{"formula": "rearranged form of amorphous SiO2 with F", "case": "one impact of a neutral 5 eV Cl atom, incident along the normal, aimed at a point 0.1 Å from the highest Si atom, on a line that passes 0.89 Å from F 0.8 Å above the top and 0.10 Å from Si 0.4 Å below the top, slab at 0 K", "xc": "r²SCAN molecular dynamics", "remark": "one trajectory, not a mean; a learned potential made the glass", "final Ek(remaining atoms) at t = 289 fs [eV]": 1.50, "net potential energy gained by the end of the 289 fs simulation [eV]": 1.92, "energy lost to the surrounding solid (modeled as damping) by the end of the simulation at 289 fs [eV]": 0.77}
{"formula": "clean W(100)", "case": "one impact of a neutral 25 eV He atom, incident along the normal, on a line that passes 0.19 Å from W 1.5 Å below the top and 0.21 Å from W 4.7 Å below the top, slab at 0 K", "xc": "r²SCAN molecular dynamics", "remark": "one trajectory, not a mean", "final Ek(remaining atoms) at t = 96 fs [eV]": 0.93, "net potential energy gained by the end of the 96 fs simulation [eV]": 0.90, "energy lost to the surrounding solid (modeled as damping) by the end of the simulation at 96 fs [eV]": 0.01}
{"formula": "clean Pt(111)", "case": "one impact of a neutral 14.3 eV Xe atom, impact at 45° to the surface normal on a slab at 0 K, incoming line at perpendicular distances of 1.34 and 1.03 Å from two uppermost Pt atoms", "xc": "r²SCAN molecular dynamics", "remark": "one trajectory, not a mean", "final Ek(remaining atoms) at t = 320 fs [eV]": 2.39, "net potential energy gained by the end of the 320 fs simulation [eV]": 2.56, "energy lost to the surrounding solid (modeled as damping) by the end of the simulation at 320 fs [eV]": 2.23}
{"formula": "F-terminated Si(100)-(2×1) (one F per dimer atom)", "case": "one impact of a neutral 5 eV H atom, incident along the normal, on a line that passes 1.31 Å from Si 2.5 Å below the top and 0.63 Å from Si 3.9 Å below the top, slab at 0 K", "xc": "r²SCAN molecular dynamics", "remark": "one trajectory, not a mean", "final Ek(remaining atoms) at t = 108 fs [eV]": 0.46, "net potential energy gained by the end of the 108 fs simulation [eV]": 0.44, "energy lost to the surrounding solid (modeled as damping) by the end of the simulation at 108 fs [eV]": 0.02}